Calculated properties

Calculations on Cs3La3TeS5 in Cm, no. 8 with HSE06 hybrid DFT (remark: doubtful: it includes the strain energy of another functional's geometry) yield an energy of mixing from CsLaTe2 and CsLaS2 in the R3m structure of 16.72 meV/atom.